Simulation summary

| Formula | Symmetry | Method | Result |
|---|---|---|---|
| Na2TeBr6 | R-3, no. 148 | r2SCAN+rVV10 | average on-site harmonic force constant for sodium 32 N/m; average on-site harmonic force constant for tellurium 176 N/m; average on-site harmonic force constant for bromine 52 N/m |
| CuBSeS | Cc, no. 9 | r2SCAN | per-axis u_rms of B at T = 0 K 5.8 pm; per-axis u_rms of B at T = 300 K 7.8 pm; per-axis u_rms of S at T = 0 K 4.5 pm; per-axis u_rms of S at T = 300 K 7.1 pm; per-axis u_rms of Cu at T = 0 K 4.8 pm; per-axis u_rms of Cu at T = 300 K 9.9 pm |